DFT results

At the r²SCAN level, M'-thulium tantalate shows a highest longitudinal-optic (LO) polar mode frequency of 834 cm⁻¹.

At the r2SCAN and r2SCAN+rVV10 level, β-GeS2 (P21/c) shows a highest longitudinal-optic (LO) polar mode frequency of 455 cm⁻¹.

At the r2SCAN and r2SCAN+rVV10 level, TiP₂S₆ (R3) shows a highest longitudinal-optic (LO) polar mode frequency of 599 cm⁻¹.

At the r²SCAN level, Lu₁₅YO₂₄ (C2) shows a highest longitudinal-optic (LO) polar mode frequency of 617 cm⁻¹.

At the r²SCAN level, Ba2BN2F (Pnma) shows a highest longitudinal-optic (LO) polar mode frequency of 1737 cm⁻¹.

According to r2SCAN and r2SCAN+rVV10, Ag2WSe4 (I-42m) has a highest longitudinal-optic (LO) polar mode frequency of 294 cm⁻¹.

According to r2SCAN and r2SCAN+rVV10, Lu(OH)₂Cl (Pnma) has a highest longitudinal-optic (LO) polar mode frequency of 3709 cm⁻¹.

According to r²SCAN, lithium hexafluorostannate (P4₂/mnm) has a highest longitudinal-optic (LO) polar mode frequency of 632 cm⁻¹.

According to r²SCAN, CuCdVO4 (Cmcm) has a highest longitudinal-optic (LO) polar mode frequency of 870 cm⁻¹.

At the r²SCAN level, ZnTa2O6 (P321) shows a highest longitudinal-optic (LO) polar mode frequency of 842 cm⁻¹.

According to r²SCAN, VO2F (Cc) has a highest longitudinal-optic (LO) polar mode frequency of 1049 cm⁻¹.

At the r²SCAN level, anti-Ruddlesden–Popper Ca₄As₂O (I4/mmm) shows a highest longitudinal-optic (LO) polar mode frequency of 471 cm⁻¹.